DFT results

crystal, space group, method, remark, result
fcc copper, -, DFT (LDA), -, density of states within about 0.2 eV of the Fermi level 0.289 states/eV per atom; mean Fermi velocity 11.08 10⁵ m/s
AuPt, P4/nmm, DFT (LDA), -, energy of formation 0.04 eV per atom
CoMn, Pmma, DFT-HSE06, without LO-TO splitting, top optical phonon 324 cm⁻¹
Ti2WMoSi2Ge6, C2, GAM, doubtful: it relaxed to a cell whose proportions differ from the given one's by over 8%, energy of formation -0.48 eV per atom